DFT results

AlN (aluminum nitride), Mg-for-Al substitution (MgAl), charge 0, spin 1/2, about C3v symmetry, nucleus: N with 3 Al at 1.91 Å and 1 Mg at 2.25 Å, with the most spin
functional: r2SCAN on HSE06 geometries
quadrupole coupling eQVzz/h of ¹⁴N: 4.24 MHz
net spin on the atom (in its Voronoi cell): 0.550 electrons

beta-silicon nitride, Au-for-Si substitution (AuSi), charge 0, spin 1/2, about C1 symmetry, nucleus: N with 2 Si at 1.69 Å and 1 Au at 2.14 Å, with the most spin
functional: r2SCAN on HSE06 geometries
remark: the ground state is unsure
quadrupole coupling eQVzz/h of ¹⁴N: 3.37 MHz
net spin on the atom (in its Voronoi cell): 0.325 electrons

sinoite (disilicon dinitride oxide), O-site vacancy paired with a C-for-N substitution (VO–CN), charge +2, spin 1/2, about C1 symmetry, nucleus: N with 3 Si at 1.71 to 1.74 Å, 2.84 Å from the atom with the most spin
functional: r2SCAN on HSE06 geometries
quadrupole coupling eQVzz/h of ¹⁴N: -2.01 MHz
net spin on the atom (in its Voronoi cell): 0.034 electrons

GaN (gallium nitride), antisite N on the Ga sublattice (NGa), charge +3, spin 1/2, about Cs symmetry, nucleus: N with 3 N at 1.30 to 1.39 Å, part of the defect, 2.92 Å from the atom with the most spin
functional: r2SCAN on HSE06 geometries
quadrupole coupling eQVzz/h of ¹⁴N: -0.96 MHz
net spin on the atom (in its Voronoi cell): 0.012 electrons